Simulation summary

Q: What does DFT (PBEsol) give for Al(Ga) (site 1 of 2) in In₂GaAs₃ (R3) (substituted fraction x = 1/4)?
A: The substitution energy is -0.3 eV.

Q: What does HSE06 hybrid DFT give for Hg(In) in AgInGeS₄ (I-4) (substituted fraction x = 1/5)?
A: The computed widest gap near the Fermi level is 2.546 eV and the computed gap between filled and empty levels is 0.000 eV.

Task: estimate the vdW-DF2 result for Co₂B (I4/mcm).
Answer: net magnetic moment 0.6 μB/atom
In experiments on it, the saturation moment per atom is 0.507 μB (Al2Cu type, bulk magnetic measurements).

Task: estimate the DFT (PBEsol) result for Al₅Ga₃As₆Sb₂ (Cm).
Answer: formation energy -0.3 eV/atom